DFT results

compound  space group  functional  result
monoclinic RuZrSc  C2/m  r2SCAN  intensity reflection coefficient at 450 nm 54 %; intensity reflection coefficient at 550 nm 52 %; intensity reflection coefficient at 633 nm 54 %; intensity reflection coefficient at 650 nm 54 %
AgNbO(SeO3)2  Cmcm  r2SCAN+rVV10 shifted to the HSE06 gap  direct-transition absorption onset at α = 1 × 10⁴ cm⁻¹ 2.92 eV; calculated blueshift of the absorption onset from the bandgap 0.04 eV; direct-transition absorption onset at α = 10 × 10⁴ cm⁻¹ 4.35 eV; direct-transition absorption coefficient α(589 nm) 0.00 per μm; photovoltaic efficiency limit of a 0.5 μm film from direct optical transitions 4.7 %
tetragonal In2MgSr3  P4/mmm  r2SCAN  compression modulus 27 GPa
trigonal LaSr2Sb2  P-3m1  r2SCAN+rVV10  density of electronic states at εF 0.44 per eV per atom
orthorhombic Y3As2Se  Immm  r2SCAN  absorption cross section per particle volume (C_abs/V) for a small sphere immersed in water, 400 to 700 nm 8.3 μm²/μm³; absorption cross section per particle volume (C_abs/V) for a small sphere immersed in water, 700 to 1350 nm 18 μm²/μm³
NbO(AsO4)  Pnma  r2SCAN  formation energy from the elements -2.10 eV atom⁻¹
BaMn4Sb12  Im-3  r2SCAN+rVV10  average QTAIM atomic volume of Ba 26.4 Å³; average QTAIM atomic volume of Mn 14.0 Å³; average QTAIM atomic volume of Sb 29.9 Å³
orthorhombic Ni3Ca2  Cmce  r2SCAN  average net Bader charge per Ca atom 1.28 e; average net Bader charge per Ni atom -0.85 e
tetragonal AgY2La2  I4/mmm  r2SCAN  elastic constant C11 74.8 GPa; elastic constant C12 13.7 GPa; elastic constant C13 30.4 GPa; elastic constant C33 59.9 GPa; elastic constant C44 32.1 GPa; elastic constant C66 18.5 GPa
orthorhombic Cu4YbBa2O8  Cmmm  r2SCAN  cell volume per atom 13.3 Å³/atom
monoclinic NbMg2N3  C2/c  r2SCAN shifted to the HSE06 gap  refractive index at 589 nm for light polarized almost perpendicular to the bc plane 2.48; refractive index at 589 nm for light polarized along b 2.56; principal index of refraction at λ = 589 nm with vibration direction 9° from c 2.76
triclinic TlN2O6  P1  r2SCAN  average QTAIM atomic volume of Tl 23.8 Å³; average QTAIM atomic volume of N 5.7 Å³; average QTAIM atomic volume of O 15.4 Å³
orthorhombic sodium molybdate  Fddd  r2SCAN  bulk modulus divided by modulus of rigidity 2.57; speed of longitudinal sound waves 4.21 km s⁻¹; speed of sound (transverse waves) 2.13 km s⁻¹; vm 2.39 km s⁻¹; θD 289 K; theoretical minimum κL 0.78 W/(m·K)
orthorhombic In2ScLa8  Immm  r2SCAN  La 5d contribution to N(EF) in states per eV per La atom 0.93; La 4f contribution to N(EF) in states per eV per La atom 0.11; Sc 3d contribution to N(EF) in states per eV per Sc atom 1.16; In 5s contribution to N(EF) in states per eV per In atom 0.060; In 5p contribution to N(EF) in states per eV per In atom 0.35
tetragonal PdThLiGe2  I-4m2  r2SCAN  principal EFG component Vzz at the Ge site 7.51 ×10²¹ V/m²; η of the EFG at Ge 0.34; abs(CQ) for Ge 35.6 MHz; highest ν_NQR(Ge) 5.87 MHz
rhombohedral ThOI  R-3m  r2SCAN+rVV10  cell volume per atom 26.3 Å³/atom
monoclinic SnCoBr6  C2/c  HSE06  calculated band gap 2.88 eV
Be2(BO3)(OH)  Pbca  r2SCAN  electron effective mass along the b axis 0.54 mₑ; c-axis electron effective mass 0.55 mₑ; electron mass parallel to the a-axis 0.58 mₑ
tetragonal AlIn3Y12  P4/mmm  r2SCAN  magnetic moment per atom 0.42 Bohr magnetons per atom
tetragonal Al4Au2LaGe  P4/nmm  r2SCAN  CIELAB lightness L* 75; a* (CIELAB colour) -1; CIELAB b* -2; C* value in CIELAB color space 2
C17H10AgF5N4O2  P-1  HSE06  calculated band gap 2.82 eV
orthorhombic PtY3  Pnma  r2SCAN  DOS at EF with SOC 0.96 per eV per atom; spin-orbit-corrected cohesive energy E_coh 5.10 eV atom⁻¹
tetragonal ScPbO2F  P4mm  r2SCAN  dNN(Sc–F) 2.03 Å; dNN(Sc–O) 2.08 Å; dNN(Pb–O) 2.42 Å
tetragonal BiCdBaF  P4/nmm  r2SCAN+rVV10  formation energy from the elements -1.96 eV atom⁻¹